Calculated properties

ωB97X-D3(BJ) gives the transition state of the gas-phase reaction Hf(CH3)2Cp2 + Si(OH)2(OSiH3)2 → Hf(OSi(OH)(OSiH3)2)(CH3)Cp2 + CH4 (singlet path; second reactant: a molecular model of a geminal silanol; surface modeled: silica) a H-C distance (forming bond) of 1.55 Å and a H-C Mayer bond order (forming bond) of 0.31.
ωB97X-D3(BJ) gives the product complex of the gas-phase reaction Hf(CH3)2Cp2 + HOSiH2OSiH2OH → Hf(OSiH2OSiH2OH)(CH3)2Cp + CpH (singlet; second reactant: a molecular model of a pair of neighbouring silanols; surface modeled: silica) a H-C distance (bond that the reaction forms) of 1.10 Å and a H-C Mayer bond order (bond that the reaction forms) of 0.90.
ωB97X-D3(BJ) gives the reactant complex of the gas-phase reaction Al(CH3CH(CH3)O)(CH3)2 + Si(OH)(NH2)3 → Al(CH3CH(CH3)O)(OSi(NH2)3)(CH3) + CH4 (singlet; second reactant: a molecular model of a silanol on nitride; surface modeled: silicon nitride) a H-C distance (bond that the reaction forms) of 3.91 Å and a H-C Mayer bond order (bond that the reaction forms) of 0.00.
ωB97X-D3(BJ) predicts that the transition state of the gas-phase silylation Al(CH3CH(CH3)O)(CH3)2 + SiH4 → Al(CH3CH(CH3)O)(SiH3)(CH3) + CH4 (S = 0 pathway) has a H-C distance (forming bond) of 1.51 Å and a H-C Mayer bond order (forming bond) of 0.32.
ωB97X-D3(BJ) gives the transition state of the gas-phase silylation Ru(CH3)Cp(CO)2 + SiH4 → Ru(SiH3)(CH3)(CO)2 + CpH (S = 0 pathway) a H-C distance (forming bond) of 1.68 Å and a H-C Mayer bond order (forming bond) of 0.30.
ωB97X-D3(BJ) predicts that the product complex of the gas-phase protolysis Ir(C2H4)2Cp + HI → Ir(C2H4)2I + CpH (singlet state) has a H-C distance (bond that the reaction forms) of 1.10 Å and a H-C Mayer bond order (bond that the reaction forms) of 0.95.
ωB97X-D3(BJ) predicts that the transition state of the gas-phase reaction HfCp2Cl2 + cyclo[NHSiH2NHSiH2] → Hf(cyclo[NSiH2NHSiH2])CpCl2 + CpH (singlet path; second reactant: a molecular model of a silazane ring of two Si; surface modeled: silicon nitride) has a H-C distance (forming bond) of 1.32 Å and a H-C Mayer bond order (forming bond) of 0.58.
ωB97X-D3(BJ) gives an intermediate of the gas-phase silylation Rh(cod)Cp + SiH4 → Rh(SiH3)(cod) + CpH (singlet, whose only reacting bonds are the old Rh-C and the new Rh-Si; cod: 1,5-cyclooctadiene) a H-C distance (bond that the reaction forms) of 2.55 Å and a H-C Mayer bond order (bond that the reaction forms) of 0.00.
ωB97X-D3(BJ) predicts that the transition state of the gas-phase protolysis Pt(MeCp)(CH3)3 + CH3OH → Pt(CH3O)(CH3)3 + MeCpH (singlet path; MeCpH: 1-methylcyclopentadiene) has a H-C distance (forming bond) of 1.23 Å and a H-C Mayer bond order (forming bond) of 0.66.
ωB97X-D3(BJ) predicts that the gas-phase reaction Al(CH3CH(CH3)O)(CH3)2 + Si(OH)(NH2)3 → Al(CH3CH(CH3)O)(OSi(NH2)3)(CH3) + CH4 (second reactant: a molecular model of a silanol on nitride; surface modeled: silicon nitride) has a H-C distance (new bond in the second product) of 1.10 Å and a H-C Mayer bond order (new bond in the second product) of 1.00.
ωB97X-D3(BJ) gives the product complex of the gas-phase silylation Ru(EtCp)2 + SiH4 → Ru(EtCp)(SiH3) + EtCpH (singlet; EtCpH: 1-ethylcyclopentadiene) a H-C distance (bond that the reaction forms) of 1.10 Å and a H-C Mayer bond order (bond that the reaction forms) of 0.93.
ωB97X-D3(BJ) predicts that the reactant complex of the gas-phase protolysis Ir(EtCp)(cod) + CH3OH → Ir(CH3O)(cod) + EtCpH (singlet; EtCpH: 1-ethylcyclopentadiene, cod: 1,5-cyclooctadiene) has a H-C distance (bond that the reaction forms) of 2.90 Å and a H-C Mayer bond order (bond that the reaction forms) of 0.00.
ωB97X-D3(BJ) gives the transition state of the gas-phase reaction Hf(MeCp)2(CH3)2 + Si(OH)(NH2)3 → Hf(OSi(NH2)3)(MeCp)(CH3)2 + MeCpH (singlet path; second reactant: a molecular model of a silanol on nitride; surface modeled: silicon nitride; MeCpH: 1-methylcyclopentadiene) a H-C distance (forming bond) of 1.40 Å and a H-C Mayer bond order (forming bond) of 0.49.
ωB97X-D3(BJ) predicts that the transition state of the gas-phase reaction HfCpCl3 + Si(OH)2(OSiH3)2 → Hf(OSi(OH)(OSiH3)2)Cl3 + CpH (singlet path; second reactant: a molecular model of a geminal silanol; surface modeled: silica) (remark: another of the model's groups binds in the highest saddle, which may lie too low) has a H-C distance (forming bond) of 1.43 Å and a H-C Mayer bond order (forming bond) of 0.45.
ωB97X-D3(BJ) gives the pre-reactive complex for Al(CH₃)₃ + Si(OOH)(OSiH₃)₃ → Al(OOSi(OSiH₃)₃)(CH₃)₂ + CH₄ (gas phase) (singlet; second reactant: a molecular model of a hydroperoxide; surface modeled: silica) a H-C distance (bond that the reaction forms) of 2.09 Å and a H-C Mayer bond order (bond that the reaction forms) of 0.07.
ωB97X-D3(BJ) predicts that the reactant complex of the gas-phase reaction Mo(MeCp)(CO)2(NO) + Si(OH)(NH2)3 → Mo(OSi(NH2)3)(CO)2(NO) + MeCpH (singlet; second reactant: a molecular model of a silanol on nitride; surface modeled: silicon nitride; MeCpH: 1-methylcyclopentadiene) has a H-C distance (bond that the reaction forms) of 2.71 Å and a H-C Mayer bond order (bond that the reaction forms) of 0.00.
ωB97X-D3(BJ) gives the gas-phase reaction Hf(N(CH3)2)3Cp + Si(OH)(NH2)3 → Hf(OSi(NH2)3)(N(CH3)2)3 + CpH (second reactant: a molecular model of a silanol on nitride; surface modeled: silicon nitride) a H-C distance (new bond in the second product) of 1.11 Å and a H-C Mayer bond order (new bond in the second product) of 0.92.
ωB97X-D3(BJ) predicts that the product complex of the gas-phase reaction RuCp2 + Si(OH)(NH2)3 → Ru(OSi(NH2)3)Cp + CpH (singlet; second reactant: a molecular model of a silanol on nitride; surface modeled: silicon nitride) has a H-C distance (bond that the reaction forms) of 1.10 Å and a H-C Mayer bond order (bond that the reaction forms) of 0.90.
ωB97X-D3(BJ) gives the transition state of the gas-phase protolysis Ir(EtCp)(chd) + N2H4 → Ir(NH2NH)(chd) + EtCpH (singlet path; EtCpH: 1-ethylcyclopentadiene, chd: 1,3-cyclohexadiene) a H-C distance (forming bond) of 1.32 Å and a H-C Mayer bond order (forming bond) of 0.57.
ωB97X-D3(BJ) predicts that the transition state of the gas-phase protolysis Mo(CH2CHCH2)Cp(CO)2 + HI → MoCpI(CO)2 + CH3CHCH2 (S = 0 pathway) has a H-C distance (forming bond) of 1.42 Å and a H-C Mayer bond order (forming bond) of 0.35.
ωB97X-D3(BJ) gives the reactant complex of the gas-phase protolysis Ru(C2H5)Cp(CO)2 + HCOOH → Ru(C2H5)(HCOO)(CO)2 + CpH (singlet state) a H-C distance (bond that the reaction forms) of 2.86 Å and a H-C Mayer bond order (bond that the reaction forms) of 0.02.
ωB97X-D3(BJ) predicts that the gas-phase reaction Al(CH3CH(CH3)O)(CH3)2 + Si(OH)(OSiH3)3 → Al(OSi(OSiH3)3)(CH3CH(CH3)O)(CH3) + CH4 (second reactant: a molecular model of a lone silanol; surface modeled: silica) has a H-C distance (new bond in the second product) of 1.10 Å and a H-C Mayer bond order (new bond in the second product) of 1.00.
ωB97X-D3(BJ) gives the product complex of the gas-phase protolysis Pt(MeCp)(CH3)3 + HCl → Pt(CH3)3Cl + MeCpH (singlet; MeCpH: 1-methylcyclopentadiene) a H-C distance (bond that the reaction forms) of 1.10 Å and a H-C Mayer bond order (bond that the reaction forms) of 0.91.
ωB97X-D3(BJ) predicts that the transition state of the gas-phase protolysis Mo(CH2CHCH2)Cp(CO)2 + HI → Mo(CH2CHCH2)I(CO)2 + CpH (S = 0 pathway) has a H-C distance (forming bond) of 1.33 Å and a H-C Mayer bond order (forming bond) of 0.46.